* AgCd2AlS4 (I-42m): PBEsol theoretical band gap 1.28 eV